First-principles data

[PBEsol] Co₆Pd₂SiGe₃ in P3m1: D_calc = 9.394 g/cm3, mean nearest-neighbor separation = 2.362 Å, unit-cell edge length a = 3.960 Å, c lattice constant = 10.57 Å, Pd-site bond distance averaged over the first neighbor shell = 2.738 Å
[HSE06] Heusler MnCo₂Si in Fm3̄m, -1% equibiaxial strain in (111): calculated energy gap = 0.00 eV [measured: unstrained MnCo2Si (full-Heusler, Fm-3m): band gap 0 eV (metallic, no gap)]
[PBE] intermetallic TmCo₂InSn in P4/nmm (remark: 4f levels left out): calculated band gap on the k-point mesh, which may exceed the true gap (0 if below 0.1 eV) = 0.00 eV
[r2SCAN+D3(BJ)] Si₂H₂Cl₄ in P2₁/c, 4 GPa (remark: without LO-TO splitting): highest optical phonon frequency at Γ = 2356 cm⁻¹